Computed values

According to r2SCAN+U+rVV10, FrKMnCl4 in P21/m has a francium electric field gradient (V_zz) of 7.87 ×10²¹ V/m², an electric field gradient asymmetry η at the francium nucleus of 0.68, a potassium electric field gradient (V_zz) of -1.21 ×10²¹ V/m², an electric field gradient asymmetry η at the potassium nucleus of 0.86, an absolute value of eQV_zz/h at the potassium nucleus of 1.77 MHz and a highest zero-field quadrupole resonance frequency of the K nuclei of 0.990 MHz.
At the r2SCAN level, PdScF6 in P-1 shows a scandium electric field gradient (V_zz) of -4.40 ×10²¹ V/m², an electric field gradient asymmetry η at the scandium nucleus of 0.11, an absolute value of eQV_zz/h at the scandium nucleus of 23.4 MHz and a highest zero-field quadrupole resonance frequency of the Sc nuclei of 5.01 MHz.